{"formula": "WFe2Ni", "sg": "P4/mmm", "xc": "LDA", "remark": "doubtful", "elastic constant C44 [GPa]": 230.8, "Poisson's ratio (Hill average)": 0.275, "longitudinal speed of sound in a polycrystal [km/s]": 6.450, "transverse speed of sound in a polycrystal [km/s]": 3.595, "elastic Debye temperature [K]": 535.3}
{"formula": "Cs2LiCrH6", "sg": "P-3m1", "xc": "MACE-MPA-0 (machine-learned potential)", "elastic constant C44 [GPa]": 7.33, "Poisson's ratio (Hill average)": 0.321, "longitudinal speed of sound in a polycrystal [km/s]": 2.850, "transverse speed of sound in a polycrystal [km/s]": 1.464, "elastic Debye temperature [K]": 189.8}
{"formula": "Zn8Sn", "sg": "I4/mmm", "case": "lattice parameters set to Cu8Sn values", "xc": "PET-OMat-S (machine-learned potential)", "elastic constant C44 [GPa]": 9.45, "Poisson's ratio (Hill average)": 0.441}
{"formula": "CaInAsSe", "sg": "R3m", "xc": "SevenNet-0 (machine-learned potential)", "elastic constant C44 [GPa]": 4.61, "Poisson's ratio (Hill average)": 0.388}
{"formula": "Pt3Cu5", "sg": "I-4m2", "xc": "EAM (force field)", "elastic constant C44 [GPa]": 78.26, "Poisson's ratio (Hill average)": 0.371, "longitudinal speed of sound in a polycrystal [km/s]": 3.862, "transverse speed of sound in a polycrystal [km/s]": 1.747, "elastic Debye temperature [K]": 254.0}
{"formula": "Ca6SiGeO2", "sg": "P4/mmm", "xc": "BEEF-vdW", "elastic constant C44 [GPa]": 49.16, "Poisson's ratio (Hill average)": 0.162, "longitudinal speed of sound in a polycrystal [km/s]": 6.478, "transverse speed of sound in a polycrystal [km/s]": 4.113, "elastic Debye temperature [K]": 485.0}
{"formula": "CaAl2Po4", "sg": "I422", "xc": "PET-MAD-S 1.6 (machine-learned potential)", "elastic constant C44 [GPa]": 17.13, "Poisson's ratio (Hill average)": 0.306}
{"formula": "Cs5AuO2Se", "sg": "P4/mmm", "xc": "MACE-MPA-0 (machine-learned potential)", "elastic constant C44 [GPa]": 5.46, "Poisson's ratio (Hill average)": 0.292, "longitudinal speed of sound in a polycrystal [km/s]": 2.467, "transverse speed of sound in a polycrystal [km/s]": 1.336, "elastic Debye temperature [K]": 131.0}
{"formula": "CdHg5SSe5", "sg": "P3m1", "xc": "GGA-PBEsol", "elastic constant C44 [GPa]": 12.02, "Poisson's ratio (Hill average)": 0.377, "longitudinal speed of sound in a polycrystal [km/s]": 3.071, "transverse speed of sound in a polycrystal [km/s]": 1.363, "elastic Debye temperature [K]": 150.2}
{"formula": "Sc3AlO6", "sg": "R3", "xc": "SevenNet-l3i5 (machine-learned potential)", "elastic constant C44 [GPa]": 85.45, "Poisson's ratio (Hill average)": 0.296, "longitudinal speed of sound in a polycrystal [km/s]": 8.657, "transverse speed of sound in a polycrystal [km/s]": 4.657, "elastic Debye temperature [K]": 694.3}
{"formula": "W2GaC", "sg": "R-3m", "xc": "SevenNet-0 (machine-learned potential)", "remark": "doubtful: it relaxed to a cell whose proportions differ from the given one's by over 8%", "elastic constant C44 [GPa]": 51.31, "Poisson's ratio (Hill average)": 0.382, "longitudinal speed of sound in a polycrystal [km/s]": 4.841, "transverse speed of sound in a polycrystal [km/s]": 2.117, "elastic Debye temperature [K]": 299.8}
{"formula": "Mg4Zn2S3Te3", "sg": "P3m1", "xc": "PET-OMat-S+D3(BJ) (machine-learned potential)", "elastic constant C44 [GPa]": 10.29, "Poisson's ratio (Hill average)": 0.359, "longitudinal speed of sound in a polycrystal [km/s]": 4.370, "transverse speed of sound in a polycrystal [km/s]": 2.049, "elastic Debye temperature [K]": 232.1}
{"formula": "CoNi3Si2", "sg": "P-6m2", "xc": "PET-OMat-S (machine-learned potential)", "elastic constant C44 [GPa]": 43.11, "Poisson's ratio (Hill average)": 0.385, "longitudinal speed of sound in a polycrystal [km/s]": 6.132, "transverse speed of sound in a polycrystal [km/s]": 2.648, "elastic Debye temperature [K]": 402.0}
{"formula": "In2Ga4AlAs7", "sg": "R3m", "xc": "PET-OMAD-S (machine-learned potential)", "elastic constant C44 [GPa]": 27.11, "Poisson's ratio (Hill average)": 0.280, "Vickers hardness (empirical estimate) [GPa]": 4.696, "longitudinal speed of sound in a polycrystal [km/s]": 4.439, "transverse speed of sound in a polycrystal [km/s]": 2.453, "elastic Debye temperature [K]": 280.8}
{"formula": "NaLuSe2", "sg": "R-3m", "xc": "PET-OMat-S (machine-learned potential)", "elastic constant C44 [GPa]": 20.73, "Poisson's ratio (Hill average)": 0.236, "longitudinal speed of sound in a polycrystal [km/s]": 3.526, "transverse speed of sound in a polycrystal [km/s]": 2.072, "elastic Debye temperature [K]": 233.7}
{"formula": "FeCu2Al4", "sg": "R-3m", "case": "R-3m-type order, 50% pairs of dissimilar atoms", "xc": "PET-OMat-S (machine-learned potential)", "elastic constant C44 [GPa]": 41.19, "highest zone-centre vibration of the computed cell [cm⁻¹]": 361.7, "energy relative to the R-3m order with 100% unlike pairs [meV/atom]": 60.14, "Poisson's ratio (Hill average)": 0.313, "longitudinal speed of sound in a polycrystal [km/s]": 5.945, "transverse speed of sound in a polycrystal [km/s]": 3.103}